Formula; Space group; Theory; Result
Pd4Pt3Ag2; C2/m, no. 12; r2SCAN; "electric field gradient (EFG) Vzz at silver nuclei 2.29 ×10²¹ V/m²; (Vxx − Vyy)/Vzz at the Ag site 0.06"
La5CO4; I4/m, no. 87; r2SCAN; "electric field gradient (EFG) Vzz at carbon nuclei 0.55 ×10²¹ V/m²; (Vxx − Vyy)/Vzz at the C site 0.00; electric field gradient (EFG) Vzz at oxygen nuclei 0.39 ×10²¹ V/m²; (Vxx − Vyy)/Vzz at the O site 0.61; O NQCC (absolute value) 0.241 MHz; max. NQR freq. (O) 0.068 MHz"
Nb2Rh5Ga; Pbam, no. 55; r2SCAN; "electric field gradient (EFG) Vzz at niobium nuclei -2.02 ×10²¹ V/m²; (Vxx − Vyy)/Vzz at the Nb site 0.77; Nb NQCC (absolute value) 15.6 MHz; max. NQR freq. (Nb) 2.47 MHz; electric field gradient (EFG) Vzz at gallium nuclei 3.84 ×10²¹ V/m²; (Vxx − Vyy)/Vzz at the Ga site 0.40"
CsGdZnS3; Cmcm, no. 63; r2SCAN+rVV10; "electric field gradient (EFG) Vzz at cesium nuclei 6.19 ×10²¹ V/m²; (Vxx − Vyy)/Vzz at the Cs site 0.51; Cs NQCC (absolute value) 0.513 MHz; max. NQR freq. (Cs) 0.107 MHz; electric field gradient (EFG) Vzz at gadolinium nuclei 6.93 ×10²¹ V/m²; (Vxx − Vyy)/Vzz at the Gd site 0.44"
ScZr2Co3; P4/mmm, no. 123; r2SCAN; "electric field gradient (EFG) Vzz at scandium nuclei -0.43 ×10²¹ V/m²; (Vxx − Vyy)/Vzz at the Sc site 0.00; Sc NQCC (absolute value) 2.30 MHz; max. NQR freq. (Sc) 0.494 MHz; electric field gradient (EFG) Vzz at zirconium nuclei 0.44 ×10²¹ V/m²; (Vxx − Vyy)/Vzz at the Zr site 0.00"
K2ReOBr5; I4mm, no. 107; r2SCAN+rVV10; "electric field gradient (EFG) Vzz at potassium nuclei 0.59 ×10²¹ V/m²; (Vxx − Vyy)/Vzz at the K site 0.08; K NQCC (absolute value) 0.856 MHz; max. NQR freq. (K) 0.428 MHz; electric field gradient (EFG) Vzz at rhenium nuclei 16.9 ×10²¹ V/m²; (Vxx − Vyy)/Vzz at the Re site 0.00"
BaAgScTe3; Cmcm, no. 63; r2SCAN+rVV10; "electric field gradient (EFG) Vzz at silver nuclei 1.28 ×10²¹ V/m²; (Vxx − Vyy)/Vzz at the Ag site 0.84; electric field gradient (EFG) Vzz at barium nuclei -0.80 ×10²¹ V/m²; (Vxx − Vyy)/Vzz at the Ba site 0.21; Ba NQCC (absolute value) 4.59 MHz; max. NQR freq. (Ba) 2.31 MHz"
YMgPt4Si2; Amm2; r2SCAN; "electric field gradient (EFG) Vzz at yttrium nuclei -4.07 ×10²¹ V/m²; (Vxx − Vyy)/Vzz at the Y site 0.56; electric field gradient (EFG) Vzz at magnesium nuclei 0.70 ×10²¹ V/m²; (Vxx − Vyy)/Vzz at the Mg site 0.39; Mg NQCC (absolute value) 3.36 MHz; max. NQR freq. (Mg) 0.981 MHz"
Sc14HfIn; P4/mmm, no. 123; r2SCAN; "electric field gradient (EFG) Vzz at hafnium nuclei 1.12 ×10²¹ V/m²; (Vxx − Vyy)/Vzz at the Hf site 0.00; Hf NQCC (absolute value) 91.2 MHz; max. NQR freq. (Hf) 19.5 MHz; electric field gradient (EFG) Vzz at indium nuclei 0.11 ×10²¹ V/m²; (Vxx − Vyy)/Vzz at the In site 0.00"
Y2ScAlO; P4/mmm, no. 123; r2SCAN; "electric field gradient (EFG) Vzz at aluminum nuclei -0.85 ×10²¹ V/m²; (Vxx − Vyy)/Vzz at the Al site 0.00; Al NQCC (absolute value) 3.01 MHz; max. NQR freq. (Al) 0.902 MHz; electric field gradient (EFG) Vzz at oxygen nuclei -0.89 ×10²¹ V/m²; (Vxx − Vyy)/Vzz at the O site 0.00"
La7In; Fm-3m, no. 225; r2SCAN; electric field gradient (EFG) Vzz at indium nuclei 0.00 ×10²¹ V/m²
FeNiRh4; Pmmm, no. 47; r2SCAN; "electric field gradient (EFG) Vzz at iron nuclei 1.31 ×10²¹ V/m²; (Vxx − Vyy)/Vzz at the Fe site 0.85; electric field gradient (EFG) Vzz at nickel nuclei -1.94 ×10²¹ V/m²; (Vxx − Vyy)/Vzz at the Ni site 0.13; Ni NQCC (absolute value) 7.61 MHz; max. NQR freq. (Ni) 3.82 MHz"
Ca2SnS4; Cmmm, no. 65; r2SCAN+rVV10; "electric field gradient (EFG) Vzz at calcium nuclei -1.27 ×10²¹ V/m²; (Vxx − Vyy)/Vzz at the Ca site 0.60; Ca NQCC (absolute value) 1.26 MHz; max. NQR freq. (Ca) 0.259 MHz; electric field gradient (EFG) Vzz at tin nuclei 1.94 ×10²¹ V/m²; (Vxx − Vyy)/Vzz at the Sn site 0.39"
Sc2CoNi; P4/mmm, no. 123; r2SCAN; "electric field gradient (EFG) Vzz at scandium nuclei 0.42 ×10²¹ V/m²; (Vxx − Vyy)/Vzz at the Sc site 0.00; Sc NQCC (absolute value) 2.26 MHz; max. NQR freq. (Sc) 0.484 MHz; electric field gradient (EFG) Vzz at cobalt nuclei 0.99 ×10²¹ V/m²; (Vxx − Vyy)/Vzz at the Co site 0.00"
Sr2IrNbO6; C2/m, no. 12; r2SCAN; "electric field gradient (EFG) Vzz at strontium nuclei -2.44 ×10²¹ V/m²; (Vxx − Vyy)/Vzz at the Sr site 0.57; Sr NQCC (absolute value) 18.0 MHz; max. NQR freq. (Sr) 2.91 MHz; electric field gradient (EFG) Vzz at niobium nuclei 0.68 ×10²¹ V/m²; (Vxx − Vyy)/Vzz at the Nb site 0.17"
Cs2VBr4F2; C2/m; r2SCAN+U+rVV10; "electric field gradient (EFG) Vzz at fluorine nuclei 4.74 ×10²¹ V/m²; (Vxx − Vyy)/Vzz at the F site 0.16"